{"compound": "TaN", "space_group": "P-62m", "system": "Ir migration by the interstitial mechanism", "method": "PBEsol on r2SCAN geometries", "remark": "not checked against measurements; may not be converged with the cell's size", "formation energy of the highest transition state for Ir migration, referenced to bulk Ir [eV]": 10.69}